Formula; Case; Theory; Remark; Result
the reaction Mo(C6H6)(CO)2* → Mo(C6H6)(CO)* + CO* on Mo(110); -; harmonic transition-state theory on rev-vdW-DF2; "this method missed its lab check on barriers; the saddle has no imaginary mode on a rigid slab; the barrier may be too low, as DFT didn't follow the whole path"; "log10 of the forward rate constant in s⁻¹ at 200 °C 6.5; log10 of the forward rate constant in s⁻¹ at 300 °C 7.6; log10 of the forward rate constant in s⁻¹ at 400 °C 8.4"
reaction Ir(EtCp)(chd)* + O* → Ir(cyclo[CH2CHCHCHCHCH])(EtCp)* + OH* on Ir(211); chd: 1,3-cyclohexadiene; harmonic transition-state theory on RPBE//rev-vdW-DF2; a much lower path may exist; "log10 of the forward rate coefficient in s⁻¹ per surface site at 200 °C, for unit coverages of the reactants -10.1; log10 of the forward rate coefficient in s⁻¹ per surface site at 300 °C, for unit coverages of the reactants -6.2; log10 of the forward rate coefficient in s⁻¹ per surface site at 400 °C, for unit coverages of the reactants -3.4; log10 of the backward rate constant in site⁻¹ s⁻¹ at 300 °C and unit coverages -14.3"
decomposition step of surface-bound cyclic CH(O)CHCHCHCHCH to cyclic CCHCH(O)CHCHCH plus adsorbed H on Ru(10-15); -; harmonic transition-state theory on RPBE//rev-vdW-DF2; -; "log10 of the forward rate constant in s⁻¹ at 200 °C 4.6; log10 of the forward rate constant in s⁻¹ at 300 °C 6.1; log10 of the forward rate constant in s⁻¹ at 400 °C 7.2; log10 of the backward rate constant in site⁻¹ s⁻¹ at 300 °C and unit coverages 7.3"
reaction Cu(Me-amd)* + H* → Cu* + HMe-amd* on Cu(111); HMe-amd: N,N'-dimethylacetamidine, Me-amd: N,N'-dimethylacetamidinate; harmonic transition-state theory on optB88-vdW//rev-vdW-DF2; "the same calculation in rev-vdW-DF2 missed its lab check on barriers; the saddle is only one stage's, and another may be higher; DFT didn't follow the whole path"; "log10 of the forward rate coefficient in s⁻¹ per surface site at 200 °C, for unit coverages of the reactants 5.7; log10 of the forward rate coefficient in s⁻¹ per surface site at 300 °C, for unit coverages of the reactants 7.1; log10 of the forward rate coefficient in s⁻¹ per surface site at 400 °C, for unit coverages of the reactants 8.1; log10 of the backward rate constant in site⁻¹ s⁻¹ at 300 °C and unit coverages 7.0"
reaction SiHN(CH3)2* → N(CH3)2* + SiH* on Si/Ti-terminated C54-TiSi2(131) (axes a < b < c); -; harmonic transition-state theory on RPBE//rev-vdW-DF2; -; "log10 of the forward rate constant in s⁻¹ at 200 °C 11.1; log10 of the forward rate constant in s⁻¹ at 300 °C 11.5; log10 of the forward rate constant in s⁻¹ at 400 °C 11.8; log10 of the backward rate constant in site⁻¹ s⁻¹ at 300 °C and unit coverages 9.4"
reaction CHCC* → CH* + C2* on Mo/Si-terminated tetragonal MoSi2(110); -; harmonic transition-state theory on r2SCAN+rVV10//rev-vdW-DF2; "the same calculation in rev-vdW-DF2 missed its lab check on barriers; the saddle has no imaginary mode on a rigid slab; a much lower path may exist"; "log10 of the forward rate constant in s⁻¹ at 200 °C -1.2; log10 of the forward rate constant in s⁻¹ at 300 °C 1.2; log10 of the forward rate constant in s⁻¹ at 400 °C 2.8; log10 of the backward rate constant in site⁻¹ s⁻¹ at 300 °C and unit coverages -8.3"
surface reaction NH₃_ads → NH₂_ads + H_ads on Rh(111) with 6.0 × 10¹⁴ cm⁻² of preadsorbed N; slab cell with a surface area of 1.01 nm²; harmonic transition-state theory on rev-vdW-DF2; "this method missed its lab check on clean surfaces' barriers; the layer has a lower arrangement that the search missed"; "log10 of the forward rate constant in s⁻¹ at 200 °C -3.3; log10 of the forward rate constant in s⁻¹ at 300 °C -0.4; log10 of the forward rate constant in s⁻¹ at 400 °C 1.7; common logarithm of the reaction probability per surface collision from the gas phase at 300 °C, layer blocking not included -4.9"
CH₂C* decomposition to CHC* + H* over Mo/N-terminated β-Mo₂N(001); -; harmonic transition-state theory on r2SCAN+rVV10//rev-vdW-DF2; "the same calculation in rev-vdW-DF2 missed its lab check on barriers; the program warned about an electronic state"; "log10 of the forward rate constant in s⁻¹ at 200 °C 6.0; log10 of the forward rate constant in s⁻¹ at 300 °C 7.2; log10 of the forward rate constant in s⁻¹ at 400 °C 8.1; log10 of the backward rate constant in site⁻¹ s⁻¹ at 300 °C and unit coverages 9.2"